Calculated properties

monoclinic Ni<sub>2</sub>Zn<sub>14</sub>Si<sub>17</sub>P<sub>31</sub> in P2 by r2SCAN (remark: the magnetic order is undecided) → magnetization M 0.00 μ_B/atom
cubic perovskite LaCuO<sub>3</sub> by HSE06 → magnetization M 0.00 μ_B/atom